- gaseous GeClI, name: chloroiodogermylene: binary-encounter-Bethe (BEB) theory on Hartree-Fock orbitals with an ωB97M-V threshold (remark: not checked against measurements) total cross section for ionization by electron impact at 70 eV 11.8 Å², total cross section for ionization by electron impact at 100 eV 10.8 Å², total cross section for ionization by electron impact at 200 eV 7.92 Å², total cross section for ionization by electron impact at 500 eV 4.36 Å², total cross section for ionization by electron impact at 1000 eV 2.57 Å²
- 4H-SiC, hydrogen interstitial next to beryllium at the silicon position, 4H polytype, charge -1, nearly C3v symmetry, local vibrational mode: the 2nd highest of 4, mostly of atoms other than the defect's H and Be, in a phonon gap: RPBE at r²SCAN's lattice (remark: its lab check passed, but had no case like this) harmonic vibrational frequency 710 cm^-1
- amorphous In-Ga-Zn oxide (In:Ga:Zn = 5:1:6), O atom (bonded to 1 In and 3 Zn; 2.99 Å from the defect) at an O vacancy holding one H (charge -1; as H on metal; the missing O was bonded to 1 In, 1 Ga and 2 Zn; nearest metals Zn at 2.0 Å, In at 2.1 Å, Zn at 2.3 Å, Ga at 2.4 Å and Zn at 2.9 Å): r2SCAN (remark: not checked against measurements; a learned potential made the glass; it may ionize in a larger cell; metals trap two of the electrons, and in HSE06 such forms are almost never as stable as charge +1; without the cell's charged background, about 0.2 eV higher per unit of positive charge; with the core hole its sign may differ) O 1s binding energy shift in the initial-state approximation, relative to the O mean in the pristine film -0.12 eV, defect-induced initial-state shift in the O 1s binding energy of the same atom 0.04 eV
- the reaction SiI* → I* + Si* on Mo(110): rev-vdW-DF2 (remark: this method missed its lab check; the saddle is mainly another motion than the bond's breaking) barrier height from the adsorbed reactant to the transition state 0.13 eV
- bare NiSi(010), in the setting Pnma, whose b is the shortest axis, surface Ni atom (bonded to 4 Si, and to Cl and Zr of the adsorbate; level with the adsorbate-free surface's top heavy atom; one of 2 alike) beside intact adsorbed ZrCl4, coverage 0.89 per nm²: r²SCAN ΔSCF on r²SCAN+rVV10 geometries (remark: its lab check passed, but had no case like this; the thin slab distorts; the surface is metastable, as it has a lower form; a bond of the surface opens) Ni 2p3/2 relative binding energy (substrate line set to zero) -1.00 eV, initial-state term of ΔEB(Ni 2p3/2) relative to the substrate line -0.83 eV, relaxation contribution to the Ni 2p3/2 chemical shift with respect to the substrate peak -0.17 eV
- LuAu3 (Pmmn, #59), r2SCAN-relaxed structure, a < c < b: PBEsol + Boltzmann transport with a constant mean free path (remark: the same calculation in r2SCAN missed its lab check; the mean Hall coefficient's sign depends on the scattering that is assumed) 295 K ordinary Hall coeff. (low field, B along a, − for electrons, + for holes) -0.755 ×10⁻¹⁰ m³/C, 295 K ordinary Hall coeff. (low field, B along b, − for electrons, + for holes) 0.435 ×10⁻¹⁰ m³/C, low-field ordinary Hall coefficient RH at 295 K for B ∥ c 2.09 ×10⁻¹⁰ m³/C, ordinary Hall coefficient R0 in the weak-field limit at 295 K, averaged over directions (negative for electron-like carriers) 0.591 ×10⁻¹⁰ m³/C
- amorphous In-Ga-Zn oxide (In:Ga:Zn = 3:1:1), In atom (bonded to 5 O; 2.83 Å from the defect) at interstitial H (charge -1; as a hydroxyl; nearest metals In at 2.5 Å, Zn at 2.7 Å, In at 2.7 Å, In at 2.8 Å and Zn at 3.1 Å): LAK on r²SCAN geometries (remark: such values missed their lab check, which had only other elements; a learned potential made the glass; it may ionize in a larger cell; metals trap two of the electrons, and in HSE06 such forms are almost never as stable as charge +1) ¹¹⁵In C_Q -258 MHz
- amorphous InGaZnO_x (In/Ga/Zn molar ratio 10/1/1), O atom (bonded to 2 In and 1 Ga at 1.83 to 2.15 Å), no defects, quench #2: LAK on r²SCAN geometries (remark: such values missed their lab check; a learned potential made the glass) ¹⁷O quadrupole coupling constant (C_Q) 5.09 MHz